First-principles data

* Mo3 S7 Se1 W1 (space group P3m1): r2SCAN+D3(BJ) density 5.890 g/cc, average distance from each atom to its closest neighbor 2.412 Å, unit-cell parameter a 3.184 Å, lattice constant c 24.89 Å, mean bond length between the W site and its 6 nearest neighbours 2.408 Å